Computed values

When C10H18O5 (space group C2, no. 5) is calculated with r2SCAN+rVV10, the electron band mass is 1.70 m₀.
We ran DFT (r2SCAN) on Nb4Ag2O11 (space group Cc, no. 9) and found that its me* at 9° from [10−1] is 1.1 m₀, its effective electron mass in the b direction is 3.1 m₀ and its me* at 18° from [101] is 3.4 m₀.